Formula, Space group, System, Functional, Calculated Eg^dir [eV]
BiIn3Se6, Pm, on the lattice of BiSb3Se6, HSE06+D3(BJ), 1.649
monoclinic Ca₃NF₃, P2₁/m, -, RS-DDH, 4.639
hexagonal KGaGe, P6₃/mmc, -, r²SCAN0, 1.784
triclinic Mg₂Zn₃CdS₂Se₄, P1, -3% biaxial strain in the (100) plane, r2SCAN meta-GGA, 2.351
HfPt3S3Se5, Pm, -, r²SCAN+rVV10, 0.676
hexagonal KAgF₂, P6₃/mmc, -, HLE16, 5.230
tetragonal ReAlSi, P4/nmm, -, GW (G0W0 from r²SCAN), 1.130
cubic AlB₃N₄, P4̄3m, at 16 GPa, HSE06 hybrid DFT, 5.073